First-principles data

r2SCAN predicts that NiMn4N5 in I4/m, no. 87 has an average volume per atom of 9.0 Å³/atom.